DFT results

Within transition-state theory on r2SCAN+rVV10, the reaction C3H9OSi* + H* → C3H10OSi at a full inhibitor layer of (diethylamino)trimethylsilane (bound by SiMe3(NEt2) + H* → SiC3H9* + C4H11N; 2.8 per nm²) on amorphous SiO$_{2}$ with 4.1×10¹⁴ OH/cm² (1.45 nm² of surface per supercell) (remark: this method missed its lab check on layers' densities and losses; one patch of a glass that a learned potential made; the slab has a lower form; with estimated vibrations) is found to have a Arrhenius activation energy of desorption of the gaseous product (250 °C) of 0.57 eV, a log10 of the prefactor of desorption of the gaseous product in s⁻¹ (250 °C) of 17.4 and a log10 of the rate constant of desorption of the gaseous product in s⁻¹ (250 °C) of 11.9.